Computed values

| Compound | Functional | Spacing [Å] |
|---|---|---|
| Cd(0001)–LiTaO3(10−10) interface | r2SCAN+rVV10 | 2.56 |
| Rh(001)–LaPO4(010) interface | r2SCAN+rVV10 | 1.96 |
| CuPd(110)–LiTaO3(10−10) interface | r2SCAN+rVV10 | 1.97 |
| Ta(110)–polar orthorhombic hafnia-type HfO2(210) interface | r2SCAN+rVV10 | 1.38 |
| Co(0001)–CaO(001) interface | r2SCAN+rVV10 | 2.52 |
| TiN(001)–Ta2O5(100) interface | r2SCAN+rVV10 | 2.07 |
| Y(0001) on Sc2O3(110) (bixbyite structure) | r2SCAN+rVV10 | 1.81 |
| Al3Sc(111) on Al-ended LiAlO2(101) (γ-LiAlO2 structure) | r2SCAN+rVV10 | 1.79 |
| Pd(001) on SiO2(0001) (quartz structure) | r2SCAN+rVV10 | 2.88 |
| RuAl(110) on ZrO2(001) (tetragonal zirconia structure) | r2SCAN+rVV10 | 1.64 |
| W(110)–TiC(110) interface | r2SCAN+rVV10 | 1.49 |
| TiAl(101) on ZrO2(001) (tetragonal zirconia structure) | r2SCAN+rVV10 | 1.30 |
| TiAl(101) on AlF3(11−20) (rhombohedral trifluoride structure) | r2SCAN+rVV10 | 1.65 |
| Pt(001)–Sr-terminated SrHfO3(101) interface | r2SCAN+rVV10 | 2.41 |
| CoAl(110)–corundum-type Al2O3(01−12) interface | r2SCAN+rVV10 | 1.96 |
| Zn(0001) on Hf-ended SrHfO3(010) (orthorhombic perovskite structure) | r2SCAN+rVV10 | 2.50 |
| Au(111)–YF3(010) interface | r2SCAN+rVV10 | 2.77 |
| Pt(001) on ZnF2(100) (rutile structure) | r2SCAN+rVV10 | 2.03 |
| W(110) on ZnO(10−10) (wurtzite structure) | r2SCAN+rVV10 | 1.98 |
| Mo(110)–Mg2SiO4(100) interface | r2SCAN+rVV10 | 2.33 |
| Cu(001)–SnO2(100) interface | r2SCAN+rVV10 | 1.21 |
| Rh(001) on SnO2(100) (rutile structure) | r2SCAN+rVV10 | 1.57 |
| TiN(001) on CaWO4(001) (scheelite structure) | r2SCAN+rVV10 | 2.09 |
| V(110)–SrO-terminated SrTiO3(001) interface | r2SCAN+rVV10 | 2.23 |